Computed values

Calculations on orthorhombic Hf1 O8 Si1 Sn2 (Immm) with r2SCAN+D3(BJ) yield a cell volume per atom of 11.1 Å³/atom.

Calculations on tetragonal Ga2 Pd7 Sc1 (I4/mmm) with DFT-r2SCAN yield an a of 4.045 Å and a lattice parameter c of 19.62 Å.

Calculations on a tetragonal Mn2 Pu1 Si2(100) slab (I4/mmm) (5.7 Å thick layer) with DFT (LDA) (remark: doubtful) yield a surface energy per unit area of 2.47 J/m2.

With DFT-PBEsol, we obtain for orthorhombic Bi2 Hf1 Mg1 Pt2 (Fdd2) a DOS within ~0.4 eV of E_F of 0.147 states/eV per atom.